Calculated properties

At the r2SCAN level, Mg2CdO3 (P4/nmm, No. 129) shows a lowest zone-centre optic mode frequency (negative when imaginary) of 76.04 1/cm, a mean κ_lat (T = 300 K) of 6.557 W/(m K), a κ_lat ⊥ c at 300 K of 7.918 W/(m K), a lattice thermal conductivity κ_L along c at 300 K of 3.836 W/(m K) and an average lattice thermal conductivity of the isotopically pure crystal at 300 K of 6.643 W/(m K).